DFT results

With LDA, we obtain for tetragonal Ba2HfRuO6 in P4/mmm (remark: not the ground state) a density of states within about 0.2 eV of the Fermi energy of 0.462 states/eV per atom, a spin polarization near EF of 6.21 % and a maximum local spin moment of 0.260 μB. Calculations on trigonal PbHg2SnO5 in P3m1 with LDA yield a density of states within about 0.2 eV of the Fermi energy of 0.174 states/eV per atom. Calculations on orthorhombic SnGe in Pmm2 (-3% uniaxial strain along [010], other dimensions held) with PBE (remark: doubtful) yield a density of states within about 0.2 eV of the Fermi energy of 0.092 states/eV per atom. Calculations on ZrTi2Ta2N5 in R3m with AM05 yield a density of states within about 0.2 eV of the Fermi energy of 0.413 states/eV per atom. Calculations on a freestanding sheet of Zr2HfSnTe8 (-0.8% biaxial strain in its plane) with LDA (remark: doubtful) yield a density of states within about 0.2 eV of the Fermi energy of 0.324 states/eV per atom. When unstrained MnSi (B20, P213) is measured, the ordered moment is 0.4 μB (for Mn, approximate, helical ordered state). With PBE, we obtain for B20 manganese monosilicide (-1% biaxial strain in the (001) plane) a density of states within about 0.2 eV of the Fermi energy of 0.614 states/eV per atom, a spin polarization near EF of -50.89 %, a maximum local spin moment of 1.004 μB, a strain energy of 3.526 meV atom⁻¹ and an average in-plane stress (tensile positive) of -4.580 GPa. With PBE, we obtain for NbMo3C2N2 in P3m1 a density of states within about 0.2 eV of the Fermi energy of 0.285 states/eV per atom, a shear modulus (VRH average) of 219.7 GPa, an aggregate Young's modulus Y (VRH) of 539.2 GPa, a stiffness matrix element C11 of 576.1 GPa, a stiffness matrix element C12 of 189.4 GPa and a stiffness matrix element C13 of 177.2 GPa. With PBE+D3(BJ), we obtain for rhombohedral InGaSe2Te in R3m (at 2 GPa) a density of states within about 0.2 eV of the Fermi energy of 0.251 states/eV per atom. Calculations on tetragonal Pb2HfNbO6 in I4mm with AM05 yield a density of states within about 0.2 eV of the Fermi energy of 0.397 states/eV per atom. With PBEsol, we obtain for tetragonal Ce2SbO2 in I4/mmm a density of states within about 0.2 eV of the Fermi energy of 1.841 states/eV per atom, a spin polarization near EF of 93.93 % and a maximum local spin moment of 0.518 μB. Calculations on orthorhombic Mn2Ni2N in Cmmm (at 12 GPa) with WC yield a density of states within about 0.2 eV of the Fermi energy of 0.719 states/eV per atom, a spin polarization near EF of -25.00 % and a maximum local spin moment of 2.301 μB. Calculations on BaSrFeBiO6 in F-43m (at 2 GPa) with optB86b-vdW (remark: not the ground state; doubtful) yield a density of states within about 0.2 eV of the Fermi energy of 0.194 states/eV per atom and a spin polarization near EF of -81.22 %. With PBEsol, we obtain for rhombohedral TaNb2C3 in R32 (+1.5% uniaxial strain along [0001]) a density of states within about 0.2 eV of the Fermi energy of 0.802 states/eV per atom, a strain energy of 5.361 meV atom⁻¹ and an axial stress under uniaxial loading (tensile positive) of 10.15 GPa. Calculations on C40 tantalum disilicide (+3% uniaxial strain along [1-100]) with PBE yield a density of states within about 0.2 eV of the Fermi energy of 0.340 states/eV per atom. With r2SCAN+rVV10, we obtain for monoclinic VPtSSe3 in Pm (remark: doubtful) a density of states within about 0.2 eV of the Fermi energy of 0.101 states/eV per atom and a spin polarization near EF of 25.69 %. With AM05, we obtain for cubic ZrNi3 in Pm-3m (on the lattice of TiNi3) (remark: doubtful: the average over energy may be far from the value at the Fermi level itself, and can even change the other way) a density of states within about 0.2 eV of the Fermi energy of 0.612 states/eV per atom and an average band velocity magnitude at EF of 1.645 10⁵ m/s. With PBEsol, we obtain for CrTiCN in P4/mmm (-3% uniaxial strain along [100], other dimensions held) (remark: not the ground state) a density of states within about 0.2 eV of the Fermi energy of 0.694 states/eV per atom, an average band velocity magnitude at EF of 3.176 10⁵ m/s, a spin polarization near EF of 48.28 % and a maximum local spin moment of 1.501 μB. Calculations on CuCl2 in P4/mmm with LDA yield a density of states within about 0.2 eV of the Fermi energy of 0.589 states/eV per atom and an average band velocity magnitude at EF of 4.163 10⁵ m/s. Calculations on rhombohedral RuCo3Si4 in R3 (+3% biaxial strain in the (10-10) plane) with PBEsol yield a density of states within about 0.2 eV of the Fermi energy of 0.571 states/eV per atom, a spin polarization near EF of -37.32 %, a maximum local spin moment of 0.285 μB and an average in-plane stress (tensile positive) of 11.18 GPa. With LDA, we obtain for cubic Ga4As in P-43m (on the lattice of Ga4P) a density of states within about 0.2 eV of the Fermi energy of 0.340 states/eV per atom. Calculations on tetragonal TaGeSi in I4mm (on the lattice of WGeSi) with PBE yield a density of states within about 0.2 eV of the Fermi energy of 0.269 states/eV per atom. With r²SCAN, we obtain for cubic NaAg2 in Fd-3m (at 2.5 GPa) a density of states within about 0.2 eV of the Fermi energy of 0.263 states/eV per atom. Calculations on orthorhombic Nb2CoNi in Pmmm (on the lattice of Mo2CoNi) with LDA yield a density of states within about 0.2 eV of the Fermi energy of 0.933 states/eV per atom and an average band velocity magnitude at EF of 4.016 10⁵ m/s. Calculations on cubic GdPtHgMg in F-43m (at 4.5 GPa) with PBEsol+U yield a density of states within about 0.2 eV of the Fermi energy of 0.556 states/eV per atom, a spin polarization near EF of 0.49 % and a maximum local spin moment of 6.926 μB.